Computed values

## Ba₂Pd in Pnnm, #58
r2SCAN results
occupation n_5p per Ba atom: 6.0
band center ε_5p − EF of occupied Ba states: -14.25 eV
occupation n_4d per Pd atom: 9.7
band center ε_4d − EF of occupied Pd states: -2.84 eV